Task: estimate the r2SCAN result for the 15 O atoms (those within 4 Å of the defect) at an O vacancy (charge 0; the missing O was bonded to 3 In and 1 Zn; nearest metals In at 1.8 Å, In at 2.0 Å, Zn at 2.5 Å, In at 2.7 Å and In at 3.5 Å) in amorphous In-Zn-O with In:Zn = 1:3 (remark: not checked against measurements; a learned potential made the glass; it may ionize in a larger cell).
Answer: mean initial-state ΔE$_{B}$(O 1s) relative to the same atoms with no defect -0.01 eV

Q: What does r2SCAN give for the 9 non-hydroxyl O atoms (those within 4 Å of the defect) at two interstitial H from a split H2 (charge 0; as one H on metal and a hydroxyl; the metals nearest to either H are In at 1.7 Å, Zn at 2.4 Å, Zn at 2.4 Å, In at 2.8 Å and Zn at 3.4 Å) in amorphous InGaZnO4 of low density (4.75 g/cm³) (remark: not checked against measurements; a learned potential made the glass; the structure isn't a minimum in HSE06)?
A: The mean initial-state ΔE$_{B}$(O 1s) relative to the same atoms with no defect is 0.12 eV.

Task: estimate the r2SCAN result for the 14 O atoms (those within 4 Å of the defect) at an O vacancy holding one H (charge +1; as H on metal; the missing O was bonded to 1 In, 1 Ga and 2 Zn; nearest metals Zn at 1.9 Å, Zn at 1.9 Å, In at 2.2 Å, Ga at 2.5 Å and Ga at 3.6 Å) in amorphous In-Ga-Zn oxide (In:Ga:Zn = 1:4:1) (remark: not checked against measurements; a learned potential made the glass; without the cell's charged background, about 0.2 eV higher per unit of positive charge).
Answer: mean initial-state ΔE$_{B}$(O 1s) relative to the same atoms with no defect 0.15 eV

Q: What does r2SCAN give for the 17 non-hydroxyl O atoms (those within 4 Å of the defect) at an O vacancy holding two H (charge +2; as one H on metal and a hydroxyl; the missing O was bonded to 2 In and 2 Zn; nearest metals Zn at 1.8 Å, In at 2.4 Å, In at 2.4 Å, Zn at 2.8 Å and Zn at 3.6 Å) in amorphous In-Zn-O with In:Zn = 1:5 (remark: not checked against measurements; a learned potential made the glass; without the cell's charged background, about 0.2 eV higher per unit of positive charge)?
A: The mean initial-state ΔE$_{B}$(O 1s) relative to the same atoms with no defect is 0.17 eV.

Q: What does r2SCAN give for the 12 O atoms (those within 4 Å of the defect) at an O vacancy (charge +2; the missing O was bonded to 1 In and 2 Ga; nearest metals Ga at 2.6 Å, In at 2.7 Å, In at 2.9 Å, Ga at 2.9 Å and Ga at 3.5 Å) in amorphous In-Ga-O with In:Ga = 2:1 (remark: not checked against measurements; a learned potential made the glass; includes a lasting rearrangement of the glass; without the cell's charged background, about 0.2 eV higher per unit of positive charge)?
A: The mean initial-state ΔE$_{B}$(O 1s) relative to the same atoms with no defect is -0.15 eV.

Task: estimate the r2SCAN result for the 16 O atoms (those within 4 Å of the defect) at an O vacancy with one H 2.1 Å away (charge -1; as H on metal; the missing O was bonded to 3 In; the metals nearest to the vacant site are In at 1.8 Å, In at 2.1 Å, In at 2.5 Å, In at 3.7 Å and In at 3.7 Å) in amorphous phase of In-Ga-Zn-O with 3:1:2 cation stoichiometry (remark: not checked against measurements; a learned potential made the glass; the structure isn't a minimum in HSE06; it may ionize in a larger cell; metals trap two of the electrons, and in HSE06 such forms are almost never as stable as charge +1; without the cell's charged background, about 0.2 eV higher per unit of positive charge).
Answer: mean initial-state ΔE$_{B}$(O 1s) relative to the same atoms with no defect -0.03 eV

Task: estimate the r2SCAN result for the 14 O atoms (those within 4 Å of the defect) at an O vacancy holding one H (charge -1; as H on metal; the missing O was bonded to 1 Ga and 2 Zn; nearest metals Zn at 1.5 Å, Ga at 1.6 Å, Zn at 1.9 Å, Ga at 3.2 Å and Zn at 3.2 Å) in amorphous Ga-Zn-O with Ga:Zn = 1:2 (remark: not checked against measurements; a learned potential made the glass; metals trap two of the electrons, and in HSE06 such forms are almost never as stable as charge +1; without the cell's charged background, about 0.2 eV higher per unit of positive charge).
Answer: mean initial-state ΔE$_{B}$(O 1s) relative to the same atoms with no defect -0.16 eV

Task: estimate the r2SCAN result for the 15 O atoms (those within 4 Å of the defect) at an O vacancy holding one H (charge -1; as H on metal; the missing O was bonded to 2 In and 2 Zn; nearest metals In at 1.7 Å, In at 2.1 Å, Zn at 2.3 Å, Zn at 2.3 Å and In at 3.2 Å) in amorphous phase of In-Ga-Zn-O with 4:2:3 cation stoichiometry (remark: not checked against measurements; a learned potential made the glass; metals trap two of the electrons, and in HSE06 such forms are almost never as stable as charge +1; without the cell's charged background, about 0.2 eV higher per unit of positive charge).
Answer: mean initial-state ΔE$_{B}$(O 1s) relative to the same atoms with no defect -0.13 eV

Task: estimate the r2SCAN result for the 13 O atoms (those within 4 Å of the defect) at an O vacancy holding one H (charge +1; as H on metal; the missing O was bonded to 4 In; nearest metals In at 2.1 Å, In at 2.2 Å, In at 2.6 Å, In at 2.6 Å and In at 3.7 Å) in amorphous phase of In-Ga-Zn-O with 3:1:1 cation stoichiometry (remark: not checked against measurements; a learned potential made the glass; without the cell's charged background, about 0.2 eV higher per unit of positive charge).
Answer: mean initial-state ΔE$_{B}$(O 1s) relative to the same atoms with no defect 0.12 eV

Q: What does r2SCAN give for the 11 non-hydroxyl O atoms (those within 4 Å of the defect) at interstitial H (charge -1; as a hydroxyl; nearest metals In at 2.4 Å, Ga at 2.6 Å, In at 2.6 Å, In at 2.7 Å and In at 2.8 Å) in amorphous In-Ga-O with In:Ga = 3:1 (remark: not checked against measurements; a learned potential made the glass; it may ionize in a larger cell; metals trap two of the electrons, and in HSE06 such forms are almost never as stable as charge +1; without the cell's charged background, about 0.2 eV higher per unit of positive charge)?
A: The mean initial-state ΔE$_{B}$(O 1s) relative to the same atoms with no defect is -0.06 eV.

Q: What does r2SCAN give for the 12 non-hydroxyl O atoms (those within 4 Å of the defect) at interstitial H (charge +1; as a hydroxyl; nearest metals Ga at 2.3 Å, Ga at 2.4 Å, Ga at 2.5 Å, Ga at 2.6 Å and Ga at 3.4 Å) in amorphous Ga-Zn-O with Ga:Zn = 5:1 (remark: not checked against measurements; a learned potential made the glass; includes a lasting rearrangement of the glass; without the cell's charged background, about 0.2 eV higher per unit of positive charge)?
A: The mean initial-state ΔE$_{B}$(O 1s) relative to the same atoms with no defect is 0.15 eV.

Task: estimate the r2SCAN result for the 14 O atoms (those within 4 Å of the defect) at an O vacancy holding one H (charge +1; as H on metal; the missing O was bonded to 4 In; nearest metals In at 2.3 Å, In at 2.4 Å, In at 2.5 Å, In at 2.6 Å and In at 3.5 Å) in amorphous In$_{2}$O$_{3}$ (remark: not checked against measurements; a learned potential made the glass; without the cell's charged background, about 0.2 eV higher per unit of positive charge).
Answer: mean initial-state ΔE$_{B}$(O 1s) relative to the same atoms with no defect 0.15 eV